{"compound": "SiGe", "space_group": "R-3m", "system": "(11-20) surface, 5.9 Å film, hydrogen-capped", "method": "PET-OMat-S (machine-learned potential)", "surface formation energy with respect to the bulk and H2 molecules [J/m2]": 0.154}
{"compound": "hexagonal diamond silicon", "system": "(0001) surface plane, 19.1 Å thick hydrogen-passivated film", "method": "PBEsol", "remark": "doubtful: it includes the strain energy of another functional's geometry", "surface formation energy with respect to the bulk and H2 molecules [J/m2]": 0.124}
{"compound": "Ge3Sn", "space_group": "P3m1, no. 156", "system": "(11-20) surface plane, 8.3 Å thick hydrogen-passivated film", "method": "PBEsol+D3(BJ)", "remark": "doubtful: it includes the strain energy of another functional's geometry", "surface formation energy with respect to the bulk and H2 molecules [J/m2]": 0.535}
{"compound": "Ge", "space_group": "Ia-3", "system": "(110) surface, 9.8 Å film, hydrogen-capped", "method": "rSCAN", "remark": "doubtful: it includes the strain energy of another functional's geometry", "surface formation energy with respect to the bulk and H2 molecules [J/m2]": 0.326}
{"compound": "Si5Sn", "space_group": "P3m1, no. 156", "system": "(11-20) surface plane, 4.0 Å thick hydrogen-passivated film", "method": "revPBE", "remark": "doubtful: it includes the strain energy of another functional's geometry", "surface formation energy with respect to the bulk and H2 molecules [J/m2]": 0.017}
{"compound": "GeSn", "space_group": "F-43m, no. 216", "system": "(110) surface plane, 4.4 Å thick hydrogen-passivated film", "method": "PBEsol", "remark": "doubtful: it includes the strain energy of another functional's geometry", "surface formation energy with respect to the bulk and H2 molecules [J/m2]": 0.397}
{"compound": "GeSi2Sn", "space_group": "R3m, no. 160", "system": "(11-20) surface plane, 4.1 Å thick hydrogen-passivated film", "method": "PBEsol", "remark": "doubtful: it includes the strain energy of another functional's geometry", "surface formation energy with respect to the bulk and H2 molecules [J/m2]": 0.193}
{"compound": "GeSi2", "space_group": "P3m1, no. 156", "system": "(11-20) surface plane, 7.8 Å thick hydrogen-passivated film", "method": "r2SCAN", "surface formation energy with respect to the bulk and H2 molecules [J/m2]": 0.189}